DFT results

## YCo4Sn4Ge2 [I-42m]
r2SCAN results
magnetisation: 0.083 T
spin polarisation at Fermi level: 17 %

## TlSr2OsO6 [P1]
r2SCAN results
magnetisation: 0.076 T

## Li4YNp3Se8 [R-3m]
r2SCAN results
magnetisation: 0.36 T

## monoclinic AgPuBr₅ [C2/c]
r²SCAN+rVV10 results
magnetisation: 0.20 T

## orthorhombic CoNi₂Zn₃ [Cmmm]
r2SCAN results
magnetisation: 0.24 T
spin polarisation at Fermi level: -12 %

## orthorhombic Eu₃OsO₇ [Cmcm]
r2SCAN results
magnetisation: 1.42 T
spin polarisation at Fermi level: 80 %

## tetragonal CoIrGa₂ [P4/mmm]
r2SCAN results
magnetisation: 0.14 T
spin polarisation at Fermi level: 20 %

## C22H16Cl2CuN8O8 [P-1]
r²SCAN+rVV10 results
magnetisation: 0.020 T

## triclinic FeRu₂(CO)₆Cl₆·3H₂O [P1̄]
r²SCAN+U+rVV10 results
magnetisation: 0.10 T

## monoclinic Li₃FeP₈O₂₄ [C2]
r²SCAN+U results
magnetisation: 0.19 T
spin polarisation at Fermi level: -100 %

## orthorhombic Mn₂Au₃Zn [Cmmm]
r2SCAN results
magnetisation: 0.54 T
spin polarisation at Fermi level: -12 %

## triclinic Sr₆MnIn(BO₃)₆ [P1̄]
r²SCAN+U results
magnetisation: 0.12 T